DD-PBE0 on HSE06 geometries run on wurtzite AlN (P6_3mc), N self-interstitial complexed with Al-site Zr, charge -1, spin 1/2, about C1 symmetry, nucleus: Al with 5 N at 1.93 to 2.01 Å, 3.76 Å from the atom with the most spin (remark: this charge is never the stable one; the isotropic part lacks core polarization) finished: isotropic component of the aluminum-27 hyperfine interaction = 8.47 MHz, b(²⁷Al) = (A_∥ − A_iso)/2 = 4.71 MHz
PBEsol on HSE06 geometries run on α-Al2O3 (R-3c), Al-site Hf complexed with Al-site Ga, charge 0, spin 1/2, about C3 symmetry, nucleus: Al with 6 O at 1.80 to 2.00 Å, 2.91 Å from the atom with the most spin, mean of 3 alike (remark: this charge is never the stable one; the isotropic part lacks core polarization) finished: isotropic component of the aluminum-27 hyperfine interaction = -3.32 MHz, b(²⁷Al) = (A_∥ − A_iso)/2 = 0.50 MHz